Calculated properties

LC-ωPBE-D3(BJ)/SMD//B3LYP-D4 run on OH⁻-mediated Si–N bond breaking in the Si(NH2)3-NHSi(OH)3 cluster model of silicon nitride in water, 3 additional explicit H₂O, etchant at 1 mol L⁻¹, associative reaction path (remark: this method missed its lab check; in ωB97M-V/SMD it lies below a neighboring minimum, so is no barrier from that side) finished: Gibbs free energy of TS2 (2 H transfers) relative to the separated reactants at 25 °C = 34.0 kJ/mol, TS4 Gibbs energy ΔG referenced to the separate reactants at 25 °C (transfer of hydrogen) = 0.6 kJ/mol
LC-ωPBE-D3(BJ)/SMD//B3LYP-D4 run on the aqueous cleavage of the Nb-N bond of NbO(OH)2-NHNbO(OH)2 (a cluster model of the oxidised surface of a nitride of Nb) by F⁻, 3 further explicit waters, etchant at 1 mol/L, a path on which the metal first binds the new group (remark: this method missed its lab check; the vibrations don't confirm a saddle; includes the metal's uptake of water; the metal may hold too few waters; forms with a further bridge, which can be much lower, were left out) finished: Gibbs energy at 25 °C of the second transition state, where the niobium–nitrogen bond breaks, referenced to infinitely separated reactants = -41.3 kJ/mol